Compound, System, Method, Remark, Electron affinity [eV]
ZrSSe, "sheet, on the lattice of PtSSe", HSE06 hybrid DFT, doubtful, 5.00
PtS2 (platinum disulfide), atomically thin sheet, DFT (PBE), -, 4.62
BiSbSe3, "atomically thin sheet, under an in-plane biaxial strain of -2%", HSE06 hybrid DFT, doubtful, 4.43
GeBi2Te4, "sheet, -0.5% uniaxial strain in its plane, at right angles to a shortest lattice vector", DFT (PBEsol), doubtful, 4.39
WSe2 (tungsten diselenide), atomically thin sheet, DFT (PBEsol), -, 3.55
SbVC2, atomically thin sheet, HSEsol, doubtful, 5.46
Sb2Te3 (antimony telluride), atomically thin sheet, r2SCAN meta-GGA, -, 4.00
CdI2 (cadmium iodide), atomically thin sheet, rSCAN, -, 3.82
MoWTe4, "atomically thin sheet, under an in-plane biaxial strain of -1.5%", DFT-LDA, -, 3.83
Mn2AsPS6, "atomically thin sheet, under an in-plane biaxial strain of +6%", DFT-LDA, doubtful, 5.79
CrSnTe3, atomically thin sheet, RPBE, -, 4.46
BiAsSe2Te, "sheet, -1% biaxial strain in its plane", DFT (PBE), doubtful, 4.81
Hf3SnSSe7, atomically thin sheet, MS2, -, 5.48
GeSb2Te4 (GST124), atomically thin sheet, WC, doubtful, 4.65
MoTe2 (molybdenum ditelluride), "atomically thin sheet, under an in-plane biaxial strain of +3.6%", HSE06@PBE, -, 3.70
Ga3Te2Se, "atomically thin sheet, under an in-plane biaxial strain of +4.5%", RPBE, doubtful, 4.15